Compound	Symmetry	System	Method	Remark	Surface energy per unit area [J m⁻²]
(0001) Ga3Cu3Rh surface	P6_3/m	6.2 Å film	HSE06	doubtful: it includes the strain energy of another functional's geometry	1.04